* Mg4Ag3Sn (space group R-3m): r²SCAN enthalpy of formation -0.16 eV per atom
* Ti2C (space group P-3m1), neutral Ti interstitial, 27-atom cell: HSE06 electronic density of states near the Fermi level (within about 0.4 eV) 0.582 states/eV per atom
* beta-MoSi2 (space group P6222), Pb substituting for Si, 1 in 18: HSE06 calculated maximum gap around the Fermi energy 0.417 eV, calculated energy separation between the highest filled and lowest empty states 0.417 eV
* SrCaAu3Ag (space group C2): PBEsol electronic density of states near the Fermi level (within about 0.4 eV) 0.344 states/eV per atom
* filled skutterudite Co4SnSb12, neutral antimony-on-cobalt antisite, 34-atom cell: PBEsol+DMFT max. long-lived d moment (PM state) 0.091 μ_B, highest instantaneous on-site magnetic moment of the d electrons 1.326 μ_B
* TiAu3Zn3 (space group R-3): PBEsol magnetization M 0.06 μB per atom
* RbFeSe2 (space group C2/c), P substituting for Se, 1 in 16: HSE06 substitution energy 2.18 eV
* CdHgTe2 (space group Pnma), (001) face, 12.0 Å film: HSE06 calculated minimum direct energy gap 1.501 eV